Simulation summary

hydroxylated β-Ga2O3(010), with 5.8 terminal OH and 5.8 bridging OH per nm², Cl atom (in Cl3Ti; bonded to Ti; one of 2 alike) of the adsorbed product of the step O-H* + TiCl4 → O-TiCl3* + HCl, coverage 0.73 per nm² / HSE06 ΔSCF on r²SCAN+rVV10 geometries (remark: its lab check passed, but had no case like this; the product may have lower forms) / E_B(Cl 2p3/2) (adsorbate-free surface E_vac = 0, calibrated to one experimental line): 203.66 eV
bare Pt(111), Cl atom (bonded to Hf) of intact adsorbed HfCl4, coverage 0.94 per nm² / r²SCAN ΔSCF on r²SCAN+rVV10 geometries (remark: its lab check passed, but had no case like this; a charge-transfer final state, so the main line may lie higher) / Cl 2p3/2 core-level binding energy relative to E_F (calibrated against one experimental peak): 198.04 eV
amorphous HfO2 with 6.7 OH per nm², Cl atom (bonded to Ga, and to Hf of the surface) of intact adsorbed GaCl3, coverage 0.84 per nm² / r²SCAN ΔSCF on r²SCAN+rVV10 geometries (remark: its lab check passed, but had no case like this; one small patch, and a learned potential made the glass; a bond of the surface opens) / E_B(Cl 2p3/2) (adsorbate-free surface E_vac = 0, calibrated to one experimental line): 203.69 eV
adsorbate-free W (110) facet, Cl atom (bonded to 3 W of the surface; one of 3 alike) of reacted NbCl5 (split into Cl2Nb (on W) and 3 × Cl (on W)), surface coverage 0.88 nm⁻² / r²SCAN ΔSCF on r²SCAN+rVV10 geometries (remark: its lab check passed, but had no case like this; other products may be lower) / Cl 2p3/2 core-level binding energy relative to E_F (calibrated against one experimental peak): 199.46 eV
Si(100)-(2×1), with one Cl on each dimer atom, Cl atom (in Cl2S, which has no bond to the surface; bonded to S; one of 2 alike) of reacted SOCl2 (split into Cl2S (with no bond to the surface) and O (on Si)), coverage 0.85 per nm² / HSE06 ΔSCF on r²SCAN+rVV10 geometries (remark: its lab check passed, but had no case like this; other products may be lower; less sure, as electrons probably drifted into a level that the hole pulls down) / E_B(Cl 2p3/2) (adsorbate-free surface E_vac = 0, calibrated to one experimental line): 205.37 eV
bare GaAs(110) surface, Cl atom (bonded to As of the surface) of reacted Cl2 (split into Cl (on As) and Cl (on Ga)), surface coverage 0.74 nm⁻² / PBEsol ΔSCF on r²SCAN+rVV10 geometries (remark: its lab check passed, but had no case like this; other products may be lower) / E_B(Cl 2p3/2) (adsorbate-free surface E_vac = 0, calibrated to one experimental line): 203.61 eV
adsorbate-free Ta (110) facet, Cl atom (bonded to 3 Ta of the surface; one of 2 alike) of reacted Cl2 (split into 2 × Cl (on Ta)), surface coverage 0.81 nm⁻² / PBEsol ΔSCF on r²SCAN+rVV10 geometries (remark: other products may be lower) / Cl 2p3/2 core-level binding energy relative to E_F (calibrated against one experimental peak): 199.75 eV
amorphous Si3N4 with 4.3 F and 4.3 NH per nm², Cl atom (bonded to Hf; one of 4 alike) of intact adsorbed HfCl4, coverage 0.86 per nm² / HSE06 ΔSCF on r²SCAN+rVV10 geometries (remark: its lab check passed, but had no case like this; one small patch, and a learned potential made the glass; the surface is metastable, as it has a lower form) / E_B(Cl 2p3/2) (adsorbate-free surface E_vac = 0, calibrated to one experimental line): 203.93 eV
bare bixbyite In2O3(111), Cl atom (bonded to 2 In of the surface) of reacted SiH2Cl2 (split into ClH2Si (on O) and Cl (on In)), coverage 0.56 per nm² / r²SCAN ΔSCF on r²SCAN+rVV10 geometries (remark: its lab check passed, but had no case like this; other products may be lower) / E_B(Cl 2p3/2) (adsorbate-free surface E_vac = 0, calibrated to one experimental line): 203.38 eV
bare AlN(10-10) surface, Cl atom (bonded to N of the surface) of reacted Cl2 (split into Cl (on Al) and Cl (on N)), surface coverage 1.08 nm⁻² / PBEsol ΔSCF on r²SCAN+rVV10 geometries (remark: its lab check passed, but had no case like this; other products may be lower; less sure, as electrons probably drifted into a level that the hole pulls down) / E_B(Cl 2p3/2) (adsorbate-free surface E_vac = 0, calibrated to one experimental line): 205.53 eV